First-principles data

FeOF3 (P-1) was studied in r²SCAN+U+rVV10, where its bulk over shear modulus equals 1.56, its longitudinal sound speed equals 4.32 km/s, its transverse sound speed equals 2.53 km/s, its mean sound speed equals 2.81 km/s, its Debye temperature equals 339 K and its minimum lattice thermal conductivity equals 0.86 W/(m K).
La3Ag (P4/mmm) was studied in r²SCAN (remark: metallic, and in good metals electrons carry most of the heat), where its bulk over shear modulus equals 2.01, its longitudinal sound speed equals 2.68 km/s, its transverse sound speed equals 1.46 km/s, its mean sound speed equals 1.63 km/s, its Debye temperature equals 153 K and its minimum lattice thermal conductivity equals 0.31 W/(m K).
AgMg2SnSe4 (I-42m) was studied in r²SCAN+rVV10 (remark: metallic, and in good metals electrons carry most of the heat), where its bulk over shear modulus equals 8.69, its longitudinal sound speed equals 3.52 km/s, its transverse sound speed equals 1.11 km/s, its mean sound speed equals 1.27 km/s, its Debye temperature equals 124 K and its minimum lattice thermal conductivity equals 0.35 W/(m K).
Within r²SCAN, moskvinite KNa2YSi6O15 is found to have a bulk over shear modulus of 1.75, a longitudinal sound speed of 6.46 km/s, a transverse sound speed of 3.68 km/s, a mean sound speed of 4.09 km/s, a Debye temperature of 510 K and a minimum lattice thermal conductivity of 1.3 W/(m K).
Ca5Sn2Bi (I4/mcm) was studied in r²SCAN, where its bulk over shear modulus equals 1.31, its longitudinal sound speed equals 4.14 km/s, its transverse sound speed equals 2.55 km/s, its mean sound speed equals 2.81 km/s, its Debye temperature equals 264 K and its minimum lattice thermal conductivity equals 0.51 W/(m K).
CsFe3(SeO3)2F6 (P-3m1) was studied in r²SCAN+U, where its bulk over shear modulus equals 1.74, its longitudinal sound speed equals 4.60 km/s, its transverse sound speed equals 2.62 km/s, its mean sound speed equals 2.92 km/s, its Debye temperature equals 350 K and its minimum lattice thermal conductivity equals 0.89 W/(m K).
Within r²SCAN+rVV10, Ca2AuSi (R3m) is found to have a bulk over shear modulus of 2.07, a longitudinal sound speed of 3.49 km/s, a transverse sound speed of 1.89 km/s, a mean sound speed of 2.11 km/s, a Debye temperature of 204 K and a minimum lattice thermal conductivity of 0.43 W/(m K).
Mg6Rh5Pd (Cmmm) was studied in r²SCAN (remark: metallic, and in good metals electrons carry most of the heat), where its bulk over shear modulus equals 1.95, its longitudinal sound speed equals 5.42 km/s, its transverse sound speed equals 2.99 km/s, its mean sound speed equals 3.33 km/s, its Debye temperature equals 403 K and its minimum lattice thermal conductivity equals 1.0 W/(m K).
Within r²SCAN, WO3 (Im-3) is found to have a bulk over shear modulus of 0.50, a longitudinal sound speed of 4.73 km/s, a transverse sound speed of 3.49 km/s, a mean sound speed of 3.75 km/s, a Debye temperature of 475 K and a minimum lattice thermal conductivity of 1.2 W/(m K). When WO3 (phase not stated) is measured, the Debye temperature is 380 K (1 to 55 K, calorimetric, heat capacity).
Within r²SCAN, Ti3AlO (Cmcm) (remark: metallic, and in good metals electrons carry most of the heat) is found to have a bulk over shear modulus of 1.76, a longitudinal sound speed of 7.75 km/s, a transverse sound speed of 4.41 km/s, a mean sound speed of 4.90 km/s, a Debye temperature of 609 K and a minimum lattice thermal conductivity of 1.6 W/(m K).
ordered WTe0.5SeS0.5 (P3m1) was studied in r²SCAN+rVV10, where its bulk over shear modulus equals 1.38, its longitudinal sound speed equals 3.38 km/s, its transverse sound speed equals 2.05 km/s, its mean sound speed equals 2.27 km/s, its Debye temperature equals 244 K and its minimum lattice thermal conductivity equals 0.55 W/(m K).
Au2CuGe (P4/mmm) was studied in r²SCAN (remark: metallic, and in good metals electrons carry most of the heat), where its bulk over shear modulus equals 5.65, its longitudinal sound speed equals 3.38 km/s, its transverse sound speed equals 1.28 km/s, its mean sound speed equals 1.45 km/s, its Debye temperature equals 171 K and its minimum lattice thermal conductivity equals 0.52 W/(m K).